r2SCAN+rVV10 predicts that LiNbBr6 [R-3] has an electron mass (in the ab plane) of 1.3 m_e and an electron mass (along c) of 3.2 m_e.

r2SCAN+rVV10 gives LaAuSb [Cm] a states at Fermi level with spin-orbit coupling of 0.40 per eV per atom.

r2SCAN meta-GGA predicts that CsSn [P-43n] has an electrons per atom (filled shells, Cs 5p) of 6.0, a band centre from the valence band top (filled shells, Cs 5p) of -9.79 eV, an electrons per atom (filled shells, Sn 5s) of 1.6, a band centre from the valence band top (filled shells, Sn 5s) of -5.97 eV, an electrons per atom (filled shells, Sn 5p) of 3.0 and a band centre from the valence band top (filled shells, Sn 5p) of -1.14 eV.

r2SCAN+rVV10 shifted to the HSE06 gap predicts that C3H3O2N4I [P-1, No. 2] has an onset of direct absorption at 1 per μm of 3.06 eV, a calculated onset above band gap of 0.06 eV, an onset of direct absorption at 10 per μm of 3.68 eV, a direct absorption at 589 nm of 0.00 per μm and an efficiency of an ideal solar cell 0.5 μm thick by direct absorption of 3.8 %.

HSE06 hybrid DFT gives Ba2AuO3 [Cmcm, No. 63] a calculated band gap of 3.35 eV.

r2SCAN meta-GGA predicts that Ni3Pd3Ge2Si [P-62m] has a bulk modulus of 186 GPa.

r2SCAN+U+rVV10 predicts that MnF5 [P2_1, No. 4] has an energy above hull of 62 meV/atom and a density of 3.39 g/cm³.

r2SCAN meta-GGA predicts that GdY2PtAu2In3 [Amm2, No. 38] has a calculated band gap of 0.00 eV.

r2SCAN meta-GGA predicts that NbNiP2 [Pnma] has a bulk modulus of 184 GPa.

r2SCAN meta-GGA gives Rb3Sc(PO4)2 [P-3m1, No. 164] an energy of formation of -2.76 eV/atom.

r2SCAN+U gives PbAcCu2F8 [I-4] a magnetisation of 0.062 T and a spin polarisation at Fermi level of -100 %.

r2SCAN+U gives NaZnCrCl6 [P-31c, No. 163] a mean electron mass of 23.00 m_e.

r2SCAN meta-GGA predicts that Mo2NiIr [Pmm2, No. 25] has a site moments (Ni) of 0.14 μB.

r2SCAN+U predicts that Ba(VO)2(PO4)2 [P2_1/c, No. 14] has an elastic constant (C46) of -3.2 GPa.

r2SCAN+rVV10 gives Ba2ZnTe2F2 [P-4m2] an energy above hull of 2 meV/atom, a cohesive energy of 4.42 eV/atom, a density of 5.72 g/cm³ and a formation energy with spin-orbit coupling of -2.575 eV/atom.

r2SCAN meta-GGA gives VP4 [C2/c] an electrons per atom (filled shells, V 3d) of 4.1, a band centre from the Fermi level (filled shells, V 3d) of -2.05 eV, an electrons per atom (filled shells, P 3p) of 3.5 and a band centre from the Fermi level (filled shells, P 3p) of -4.97 eV.